Computed values

With r2SCAN, we obtain for a Ga atom (neighbours O at 1.85, 1.85, 1.90 and 1.90 Å; nearest metal Zn at 2.87 Å; 2.46 Å from the defect) at interstitial H (charge +1; as a hydroxyl; nearest metals Zn at 2.3 Å, Zn at 2.4 Å, Ga at 2.5 Å, Ga at 2.8 Å and In at 3.2 Å) in a-InGaZnO4 (cooling rate 270 K/ps) (remark: not checked against measurements; a learned potential made the glass; without the cell's charged background, about 0.2 eV higher per unit of positive charge; with the core hole its sign may differ) an initial-state Ga 1s binding-energy shift (relative to its element's mean in the defect-free film) of 0.71 eV and an initial-state Ga 1s binding-energy shift (relative to the same atom without the defect) of 0.67 eV. Calculations on a Ga atom (bonded to 4 O; 3.77 Å from the defect) at an O vacancy holding one H (charge -1; as H on metal; the missing O was bonded to 3 Ga; nearest metals Ga at 1.1 Å, Ga at 1.6 Å, Ga at 2.5 Å, Ga at 3.1 Å and Ga at 3.4 Å) in amorphous Ga2O3 (a-Ga2O3) with r2SCAN (remark: not checked against measurements; a learned potential made the glass; metals trap two of the electrons, and in HSE06 such forms are almost never as stable as charge +1; without the cell's charged background, about 0.2 eV higher per unit of positive charge; with the core hole its sign may differ) yield an initial-state Ga 1s binding-energy shift (relative to its element's mean in the defect-free film) of -0.14 eV and an initial-state Ga 1s binding-energy shift (relative to the same atom without the defect) of -0.09 eV. Calculations on a Ga atom (bonded to 4 O; 3.01 Å from the defect) at interstitial H (charge +1; as a hydroxyl; nearest metals In at 2.6 Å, In at 2.7 Å, In at 2.8 Å, Ga at 3.0 Å and In at 3.2 Å) in amorphous InGaZnO_x (In/Ga/Zn molar ratio 10/1/1) with r2SCAN (remark: not checked against measurements; a learned potential made the glass; without the cell's charged background, about 0.2 eV higher per unit of positive charge; with the core hole its sign may differ) yield an initial-state Ga 1s binding-energy shift (relative to its element's mean in the defect-free film) of 0.27 eV and an initial-state Ga 1s binding-energy shift (relative to the same atom without the defect) of 0.12 eV. Calculations on a Ga atom (bonded to 5 O; 3.97 Å from the defect) at an O vacancy (charge +2; the missing O was bonded to 1 In, 1 Ga and 2 Zn; nearest metals Zn at 1.7 Å, In at 2.3 Å, Ga at 2.5 Å, Zn at 3.1 Å and Zn at 3.3 Å) in amorphous InGaZnO_x (In/Ga/Zn molar ratio 1/1/2) with r2SCAN (remark: not checked against measurements; a learned potential made the glass; includes a lasting rearrangement of the glass; without the cell's charged background, about 0.2 eV higher per unit of positive charge; with the core hole its sign may differ) yield an initial-state Ga 1s binding-energy shift (relative to its element's mean in the defect-free film) of 0.23 eV and an initial-state Ga 1s binding-energy shift (relative to the same atom without the defect) of 0.29 eV. Calculations on a Ga atom (bonded to 4 O; 3.85 Å from the defect) at an O vacancy (charge +2; the missing O was bonded to 3 In and 1 Zn; nearest metals Zn at 2.1 Å, In at 2.2 Å, In at 2.8 Å, In at 2.9 Å and Ga at 3.1 Å) in amorphous InGaZnO_x (In/Ga/Zn molar ratio 2/1/1) with r2SCAN (remark: not checked against measurements; a learned potential made the glass; includes a lasting rearrangement of the glass; without the cell's charged background, about 0.2 eV higher per unit of positive charge; with the core hole its sign may differ) yield an initial-state Ga 1s binding-energy shift (relative to its element's mean in the defect-free film) of 0.32 eV and an initial-state Ga 1s binding-energy shift (relative to the same atom without the defect) of 0.42 eV. Calculations on a Ga atom (neighbours O at 1.83, 1.86 and 1.89 Å; H at 1.62 Å; nearest metal Ga at 2.81 Å; 1.62 Å from the defect) at an O vacancy holding one H (charge -1; as H on metal; the missing O was bonded to 2 In, 1 Ga and 1 Zn; nearest metals In at 1.5 Å, In at 1.8 Å, In at 2.6 Å, In at 2.8 Å and Ga at 3.4 Å) in amorphous In-Ga-Zn oxide (In:Ga:Zn = 2:3:1) with r2SCAN (remark: not checked against measurements; a learned potential made the glass; metals trap two of the electrons, and in HSE06 such forms are almost never as stable as charge +1; without the cell's charged background, about 0.2 eV higher per unit of positive charge; with the core hole its sign may differ) yield an initial-state Ga 1s binding-energy shift (relative to its element's mean in the defect-free film) of 0.07 eV and an initial-state Ga 1s binding-energy shift (relative to the same atom without the defect) of 0.24 eV. Calculations on a Ga atom (bonded to 4 O; 3.32 Å from the defect) at interstitial H (charge -1; as H on metal; nearest metals Zn at 1.7 Å, In at 1.8 Å, Zn at 2.6 Å, Ga at 3.2 Å and Zn at 3.2 Å) in amorphous InGaZnO_x (In/Ga/Zn molar ratio 1/1/4) with r2SCAN (remark: not checked against measurements; a learned potential made the glass; usually not the lowest form at this charge; without the cell's charged background, about 0.2 eV higher per unit of positive charge; with the core hole its sign may differ) yield an initial-state Ga 1s binding-energy shift (relative to its element's mean in the defect-free film) of 0.13 eV and an initial-state Ga 1s binding-energy shift (relative to the same atom without the defect) of -0.14 eV. Calculations on a Ga atom (bonded to 5 O; to 4 O without the defect; 2.46 Å from the defect) at interstitial H (charge +1; as a hydroxyl; nearest metals Zn at 2.4 Å, Ga at 2.4 Å, Ga at 2.5 Å, Ga at 2.5 Å and Zn at 2.6 Å) in amorphous InGaZnO_x (In/Ga/Zn molar ratio 1/3/6) with r2SCAN (remark: not checked against measurements; a learned potential made the glass; includes a lasting rearrangement of the glass; without the cell's charged background, about 0.2 eV higher per unit of positive charge; with the core hole its sign may differ) yield an initial-state Ga 1s binding-energy shift (relative to its element's mean in the defect-free film) of -0.13 eV and an initial-state Ga 1s binding-energy shift (relative to the same atom without the defect) of -0.18 eV. Calculations on a Ga atom (bonded to 5 O; 3.96 Å from the defect) at interstitial H (charge -1; as H on metal; nearest metals In at 1.9 Å, In at 2.0 Å, In at 2.2 Å, Zn at 2.9 Å and Ga at 3.2 Å) in amorphous In-Ga-Zn oxide (In:Ga:Zn = 2:2:1) with r2SCAN (remark: not checked against measurements; a learned potential made the glass; usually not the lowest form at this charge; without the cell's charged background, about 0.2 eV higher per unit of positive charge; with the core hole its sign may differ) yield an initial-state Ga 1s binding-energy shift (relative to its element's mean in the defect-free film) of 0.32 eV and an initial-state Ga 1s binding-energy shift (relative to the same atom without the defect) of -0.09 eV. With r2SCAN, we obtain for a Ga atom (bonded to 4 O; 3.68 Å from the defect) at an O vacancy (charge +2; the missing O was bonded to 3 In; nearest metals In at 2.5 Å, In at 2.5 Å, In at 2.5 Å, In at 3.3 Å and Zn at 3.4 Å) in amorphous InGaZnO_x (In/Ga/Zn molar ratio 2/1/2) (remark: not checked against measurements; a learned potential made the glass; includes a lasting rearrangement of the glass; without the cell's charged background, about 0.2 eV higher per unit of positive charge; with the core hole its sign may differ) an initial-state Ga 1s binding-energy shift (relative to its element's mean in the defect-free film) of 0.09 eV and an initial-state Ga 1s binding-energy shift (relative to the same atom without the defect) of -0.04 eV. With r2SCAN, we obtain for a Ga atom (neighbours O at 1.77, 1.84 and 1.88 Å; H at 1.65 Å; nearest metal Zn at 2.66 Å; 1.65 Å from the defect) at an O vacancy holding two H (charge 0; as two H on metals; the missing O was bonded to 2 Ga and 2 Zn; nearest metals Ga at 1.9 Å, Zn at 2.3 Å, Zn at 2.7 Å, Zn at 3.0 Å and Ga at 3.0 Å) in a-GaZnO (Ga:Zn = 1:1) (remark: not checked against measurements; a learned potential made the glass; with the core hole its sign may differ) an initial-state Ga 1s binding-energy shift (relative to its element's mean in the defect-free film) of -0.39 eV and an initial-state Ga 1s binding-energy shift (relative to the same atom without the defect) of -0.42 eV. Calculations on a Ga atom (bonded to 6 O; to 5 O without the defect; 3.55 Å from the defect) at an O vacancy (charge +2; the missing O was bonded to 1 In and 2 Ga; nearest metals In at 1.9 Å, Ga at 2.0 Å, Ga at 2.1 Å, In at 3.3 Å and In at 3.4 Å) in amorphous In-Ga oxide (In:Ga = 1:2) with r2SCAN (remark: not checked against measurements; a learned potential made the glass; includes a lasting rearrangement of the glass; without the cell's charged background, about 0.2 eV higher per unit of positive charge; with the core hole its sign may differ) yield an initial-state Ga 1s binding-energy shift (relative to its element's mean in the defect-free film) of 0.00 eV and an initial-state Ga 1s binding-energy shift (relative to the same atom without the defect) of 0.66 eV. Calculations on a Ga atom (bonded to 4 O; 3.33 Å from the defect) at an O vacancy holding one H (charge -1; as H on metal; the missing O was bonded to 1 In, 1 Ga and 1 Zn; nearest metals In at 2.0 Å, Zn at 2.1 Å, Ga at 2.6 Å, Ga at 3.2 Å and Zn at 3.5 Å) in amorphous InGaZnO_x (In/Ga/Zn molar ratio 1/2/1) with r2SCAN (remark: not checked against measurements; a learned potential made the glass; metals trap two of the electrons, and in HSE06 such forms are almost never as stable as charge +1; includes a lasting rearrangement of the glass; without the cell's charged background, about 0.2 eV higher per unit of positive charge; with the core hole its sign may differ) yield an initial-state Ga 1s binding-energy shift (relative to its element's mean in the defect-free film) of -0.07 eV and an initial-state Ga 1s binding-energy shift (relative to the same atom without the defect) of -0.17 eV. With r2SCAN, we obtain for a Ga atom (bonded to 4 O; 3.10 Å from the defect) at interstitial H (charge -1; as H on metal; nearest metals In at 1.8 Å, In at 2.1 Å, Zn at 2.6 Å, Ga at 3.1 Å and In at 3.2 Å) in amorphous InGaZnO_x (In/Ga/Zn molar ratio 3/1/2) (remark: not checked against measurements; a learned potential made the glass; usually not the lowest form at this charge; without the cell's charged background, about 0.2 eV higher per unit of positive charge; with the core hole its sign may differ) an initial-state Ga 1s binding-energy shift (relative to its element's mean in the defect-free film) of -0.13 eV and an initial-state Ga 1s binding-energy shift (relative to the same atom without the defect) of -0.15 eV. Calculations on a Ga atom (bonded to 4 O; 2.77 Å from the defect) at interstitial H (charge +1; as a hydroxyl; nearest metals Ga at 2.5 Å, Zn at 2.6 Å, Zn at 2.6 Å, Zn at 2.7 Å and Zn at 2.7 Å) in amorphous InGaZnO_x (In/Ga/Zn molar ratio 1/3/2) with r2SCAN (remark: not checked against measurements; a learned potential made the glass; without the cell's charged background, about 0.2 eV higher per unit of positive charge; with the core hole its sign may differ) yield an initial-state Ga 1s binding-energy shift (relative to its element's mean in the defect-free film) of -0.15 eV and an initial-state Ga 1s binding-energy shift (relative to the same atom without the defect) of 0.20 eV. Calculations on a Ga atom (neighbours O at 1.81, 1.85, 1.85 and 1.99 Å; nearest metal In at 3.05 Å; 2.32 Å from the defect) at an O vacancy (charge +2; the missing O was bonded to 1 In and 2 Ga; nearest metals Ga at 2.3 Å, Ga at 2.4 Å, In at 2.4 Å, Ga at 3.1 Å and Ga at 3.1 Å) in amorphous In-Ga oxide (In:Ga = 2:1) with r2SCAN (remark: not checked against measurements; a learned potential made the glass; the structure isn't a minimum in HSE06; includes a lasting rearrangement of the glass; without the cell's charged background, about 0.2 eV higher per unit of positive charge; with the core hole its sign may differ) yield an initial-state Ga 1s binding-energy shift (relative to its element's mean in the defect-free film) of 0.68 eV and an initial-state Ga 1s binding-energy shift (relative to the same atom without the defect) of 0.75 eV. Calculations on a Ga atom (bonded to 4 O; 3.79 Å from the defect) at interstitial H (charge -1; as H on metal; nearest metals Ga at 1.7 Å, Ga at 2.0 Å, Ga at 2.5 Å, Zn at 2.9 Å and Ga at 3.1 Å) in a-GaZnO (Ga:Zn = 5:1) with r2SCAN (remark: not checked against measurements; a learned potential made the glass; usually not the lowest form at this charge; without the cell's charged background, about 0.2 eV higher per unit of positive charge; with the core hole its sign may differ) yield an initial-state Ga 1s binding-energy shift (relative to its element's mean in the defect-free film) of 0.16 eV and an initial-state Ga 1s binding-energy shift (relative to the same atom without the defect) of -0.02 eV. Calculations on a Ga atom (bonded to 6 O; 3.63 Å from the defect) at interstitial H (charge +1; as a hydroxyl; nearest metals Ga at 2.3 Å, Ga at 2.3 Å, Ga at 2.5 Å, Ga at 2.9 Å and In at 3.2 Å) in a-InGaO (In:Ga = 1:1) with r2SCAN (remark: not checked against measurements; a learned potential made the glass; without the cell's charged background, about 0.2 eV higher per unit of positive charge; with the core hole its sign may differ) yield an initial-state Ga 1s binding-energy shift (relative to its element's mean in the defect-free film) of 0.10 eV and an initial-state Ga 1s binding-energy shift (relative to the same atom without the defect) of 0.18 eV. With r2SCAN, we obtain for a Ga atom (bonded to 4 O; to 5 O without the defect; 2.38 Å from the defect) at interstitial H (charge +1; as a hydroxyl; nearest metals Ga at 2.4 Å, Zn at 2.5 Å, In at 2.5 Å, Zn at 2.7 Å and In at 2.7 Å) in amorphous InGaZnO_x (In/Ga/Zn molar ratio 4/2/3) (remark: not checked against measurements; a learned potential made the glass; without the cell's charged background, about 0.2 eV higher per unit of positive charge; with the core hole its sign may differ) an initial-state Ga 1s binding-energy shift (relative to its element's mean in the defect-free film) of 0.05 eV and an initial-state Ga 1s binding-energy shift (relative to the same atom without the defect) of 0.04 eV. With r2SCAN, we obtain for a Ga atom (bonded to 4 O; to 5 O without the defect; 2.50 Å from the defect) at an O vacancy holding one H (charge -1; as H on metal; the missing O was bonded to 2 In and 2 Ga; nearest metals Ga at 2.0 Å, In at 2.2 Å, In at 2.4 Å, Ga at 2.5 Å and Ga at 3.3 Å) in amorphous In-Ga oxide (In:Ga = 3:1) (remark: not checked against measurements; a learned potential made the glass; it may ionize in a larger cell; metals trap two of the electrons, and in HSE06 such forms are almost never as stable as charge +1; includes a lasting rearrangement of the glass; without the cell's charged background, about 0.2 eV higher per unit of positive charge; with the core hole its sign may differ) an initial-state Ga 1s binding-energy shift (relative to its element's mean in the defect-free film) of -0.05 eV and an initial-state Ga 1s binding-energy shift (relative to the same atom without the defect) of 0.04 eV.